First-principles data

Within vdW-DF-cx, MgLa2Y in I-4m2 (remark: doubtful: it includes the strain energy of another functional's geometry) is found to have a formation energy from the elements of 0.03 eV/atom. Y2HfGa2 in P4/mbm was studied in PET-OMAD-S (machine-learned potential), where its formation energy from the elements equals -0.48 eV/atom. V2SeS3N6Cl4 in P1 was studied in r2SCAN+D3(BJ) (remark: doubtful), where its formation energy from the elements equals -0.39 eV/atom. Ti2Pd3Au4 in C2/m was studied in LDA, where its formation energy from the elements equals -0.51 eV/atom. Within PET-MAD-S 1.6 (machine-learned potential), K3Ag5F8 in Amm2 is found to have a formation energy from the elements of -1.79 eV/atom. Within r2SCAN+D3(BJ)-ATM, a sheet of Pt3PdSe8 in R-3m (1-layer-thick film) is found to have a formation energy from the elements of -0.34 eV/atom. RbLiSnBr5Cl in P1 was studied in WC (remark: doubtful: it includes the strain energy of another functional's geometry), where its formation energy from the elements equals -1.28 eV/atom. Mn2CuCoSe4 in P-42m was studied in r²SCAN (remark: doubtful: it includes the strain energy of another functional's geometry), where its formation energy from the elements equals -0.43 eV/atom. PtSe in P42/m was studied in LDA (remark: doubtful: it includes the strain energy of another functional's geometry), where its formation energy from the elements equals -0.26 eV/atom. Ti3Pt5 in P4/mmm was studied in HSE06 (remark: doubtful: it includes the strain energy of another functional's geometry), where its formation energy from the elements equals -1.07 eV/atom. Ti6In6PN2 in C2/m was studied in SOGGA11 (remark: doubtful: it includes the strain energy of another functional's geometry), where its formation energy from the elements equals -0.74 eV/atom. holmium nickel borocarbide in I4/mmm was studied in SevenNet-0 (machine-learned potential), where its formation energy from the elements equals -0.56 eV/atom. Mg6AuGa in I4/mmm was studied in AM05 (remark: doubtful: it includes the strain energy of another functional's geometry), where its formation energy from the elements equals -0.17 eV/atom. Within LDA, Zr2TaSe6 in R-3 (remark: doubtful: it includes the strain energy of another functional's geometry) is found to have a formation energy from the elements of -1.14 eV/atom. TiCrP8 in C2 was studied in HSE06 (remark: doubtful: it includes the strain energy of another functional's geometry), where its formation energy from the elements equals -0.35 eV/atom. La5Sn2Ge in Pbam was studied in r²SCAN, where its formation energy from the elements equals -0.84 eV/atom. Within HSE06, Ga4AlP3Sb2 in Cm is found to have a formation energy from the elements of -0.39 eV/atom. Sn3GeRuP4 in P1 was studied in HSE06, where its formation energy from the elements equals -0.21 eV/atom. Ba2MgAu6Al in R-3m was studied in PET-OMat-S (machine-learned potential), where its formation energy from the elements equals -0.61 eV/atom. Within PBEsol, CaSn2Bi2 in Cmcm is found to have a formation energy from the elements of -0.34 eV/atom. Within PBEsol, Ag7In6 in R-3m is found to have a formation energy from the elements of -0.02 eV/atom. Within r2SCAN+SOC, LaTiAlGe2 in I-4m2 (remark: doubtful: it includes the strain energy of another functional's geometry) is found to have a formation energy from the elements of -0.68 eV/atom. CuHg2GaS4 in I-4 was studied in HSE06, where its formation energy from the elements equals -0.49 eV/atom. Nb7WCo16 in P-43m was studied in r²SCAN, where its formation energy from the elements equals 0.03 eV/atom.